{"formula": "monoclinic ordered Cd0.5Zn0.5Te0.25Se0.75", "sg": "C2, No. 5", "xc": "r²SCANh", "formation energy from the elements [eV/atom]": -0.78}
{"formula": "orthorhombic Ba3InO", "sg": "Imma, No. 74", "xc": "r2SCAN", "formation energy from the elements [eV/atom]": -1.40}
{"formula": "B2CS", "sg": "I-42d", "xc": "r²SCAN+rVV10", "formation energy from the elements [eV/atom]": -0.26}
{"formula": "tetragonal BeSiSb2", "sg": "I-42d, No. 122", "xc": "r²SCAN+rVV10", "formation energy from the elements [eV/atom]": 0.04}
{"formula": "monoclinic MgNiBr4", "sg": "C2/m, No. 12", "xc": "r²SCAN+rVV10", "formation energy from the elements [eV/atom]": -1.19}
{"formula": "hexagonal Nb4H3Se2S6", "sg": "P6_3/mmc, No. 194", "xc": "LDA", "formation energy from the elements [eV/atom]": -1.00}
{"formula": "monoclinic Ba3Sn2N2", "sg": "P2_1/m, No. 11", "xc": "r2SCAN", "formation energy from the elements [eV/atom]": -0.70}
{"formula": "rhombohedral Rh3In2S2", "sg": "R-3m, No. 166", "xc": "r²SCAN+rVV10", "formation energy from the elements [eV/atom]": -0.62}
{"formula": "rhombohedral Bi2Sb2S3", "sg": "R-3m, No. 166", "xc": "optB86b-vdW", "formation energy from the elements [eV/atom]": -0.28}
{"formula": "CuFe2V3O12", "sg": "P-1", "xc": "r²SCAN+U", "formation energy from the elements [eV/atom]": -1.88}
{"formula": "Dy4SnTe3", "sg": "R-3m", "xc": "r²SCAN+rVV10", "formation energy from the elements [eV/atom]": -1.42}
{"formula": "Al2PbTe", "sg": "I-42d", "xc": "HSE06+D3", "formation energy from the elements [eV/atom]": 0.04}
{"formula": "Yb2FeS4 thiospinel", "xc": "r2SCAN", "formation energy from the elements [eV/atom]": -1.63}
{"formula": "hexagonal Zr5CuIn3", "sg": "P-62m, No. 189", "xc": "r2SCAN", "formation energy from the elements [eV/atom]": -0.34}
{"formula": "TlFeMo2O8", "sg": "P-3", "xc": "r²SCAN+U", "formation energy from the elements [eV/atom]": -1.79}
{"formula": "Zr5Ge3", "sg": "P63/mcm", "xc": "r²SCAN+rVV10", "formation energy from the elements [eV/atom]": -0.90}
{"formula": "monoclinic YCrO4F", "sg": "C2/m, No. 12", "xc": "r²SCAN+U", "formation energy from the elements [eV/atom]": -2.81}
{"formula": "orthorhombic TaRh2", "sg": "Pnma, No. 62", "xc": "r2SCAN", "formation energy from the elements [eV/atom]": -0.62}
{"formula": "rhombohedral Ag3NSeO3", "sg": "R3c, No. 161", "xc": "HSE06", "formation energy from the elements [eV/atom]": -0.03}
{"formula": "monoclinic MgZn2Se3", "sg": "Cc, No. 9", "xc": "HSEsol", "formation energy from the elements [eV/atom]": -1.03}
{"formula": "monoclinic Cd3Te2Se", "sg": "Cc, No. 9", "xc": "r²SCAN+rVV10", "formation energy from the elements [eV/atom]": -0.58}
{"formula": "rhombohedral Sc3S2", "sg": "R-3m, No. 166", "xc": "r2SCAN", "formation energy from the elements [eV/atom]": -1.69}
{"formula": "tetragonal Ca2PdGa7", "sg": "P-4m2, No. 115", "xc": "PBEsol", "formation energy from the elements [eV/atom]": -0.49}
{"formula": "TlAsO2", "sg": "Pca21", "xc": "r²SCAN+rVV10", "formation energy from the elements [eV/atom]": -1.17}
{"formula": "orthorhombic Zr3WN6", "sg": "Iba2, No. 45", "xc": "r2SCAN", "formation energy from the elements [eV/atom]": -1.40}
{"formula": "cubic In2Ge2O7", "sg": "Fd-3m, No. 227", "xc": "r²SCANh", "formation energy from the elements [eV/atom]": -1.85}
{"formula": "hexagonal NbGe2", "sg": "P6_222, No. 180", "xc": "r2SCAN", "formation energy from the elements [eV/atom]": -0.33, "lab value": "formation enthalpy -20.8 kcal/mol, or -0.301 eV/atom (298 K)"}
{"formula": "rhombohedral Sc2CI2", "sg": "R-3m, No. 166", "xc": "HSE06+D3", "formation energy from the elements [eV/atom]": -1.13}
{"formula": "tetragonal LiCu2Se2", "sg": "P-4m2, No. 115", "xc": "r2SCAN", "formation energy from the elements [eV/atom]": -0.53}
{"formula": "tetragonal Tl5Cu4S4", "sg": "I4/m, No. 87", "xc": "r2SCAN", "formation energy from the elements [eV/atom]": -0.29}
{"formula": "cubic NaSrZrSbO6", "sg": "F-43m, No. 216", "xc": "r2SCAN", "formation energy from the elements [eV/atom]": -2.69}
{"formula": "double perovskite Ba2YSbO6", "xc": "r2SCAN", "formation energy from the elements [eV/atom]": -2.95}